Simulation summary

[r²SCAN] HfMoGe (No. 62): elastic stiffness constant C44 = 115 GPa, elastic stiffness constant C55 = 96.8 GPa, elastic stiffness constant C66 = 139 GPa
[r²SCAN] Ca3Ag8Ga3 (No. 71): worst-axis ρ0λ = 19.7 ×10⁻¹⁶ Ω m²